CsICl₂ in R3̄m, rhombohedral, (112̄0) surface plane, 12.0 Å film by PBE+D3(BJ) -> valence band maximum below the vacuum level 5.70 eV